{"formula": "α-quartz GeO2", "sg": "P3121", "case": "N on O's site, net spin 1 μB at charge 0 and 0 μB at charge -1", "xc": "DD-r²SCAN", "remark": "such values missed their lab check", "vertical emission energy for radiative capture of an electron by the defect in charge state 0 [eV]": 1.66, "optical ionization energy (vertical) for electron detrapping from charge -1 [eV]": 4.08, "classical (Franck-Condon) emission energy for radiative hole capture at charge -1 [eV]": 3.75, "E_abs for hole photoemission to the valence band from q = 0 (vertical) [eV]": 6.16}